Simulation summary

At the DFT (r2SCAN) level, BeO7Si2Yb2 (space group P-421m) shows a volume of 11.6 Å³ per atom.
At the r2SCAN+rVV10 level, P4Si2W (space group P63/mmc) shows a volume of 18.6 Å³ per atom.
At the DFT (PBEsol) level, CHf2N3Zr2 (space group R-3m) shows a volume of 11.8 Å³ per atom.
According to r2SCAN+rVV10, Br2ClGe2La3 (space group C2/m) (no spin) has a formation energy of -1.73 eV per atom.
At the DFT (r2SCAN) level, Bi3Br2O4Tl (space group Amm2) shows a formation energy of -1.23 eV per atom.
According to DFT (r2SCAN), Mg2N3Ta (space group C2/m) has a static dielectric constant of 57.8.
At the hybrid DFT (HSE06) level, As2Ba2Hg (space group Ibam) shows a calculated band gap of 0.82 eV.
At the hybrid DFT (HSE06) level, inverse perovskite Ca3OSn shows a calculated band gap of 0.38 eV.